First-principles data

hexagonal Ga<sub>2</sub>TeSe [P-6m2], P substitutional on Te, 1 in 8; SevenNet-0+D3(BJ) (machine-learned potential); energy of substitution: 0.47 eV
tetragonal Hf<sub>2</sub>SnSiO<sub>8</sub> [I-4m2], Y substitutional on Hf (4-fold site), 1 in 4; MACE-MPA-0 (machine-learned potential); energy of substitution: 2.14 eV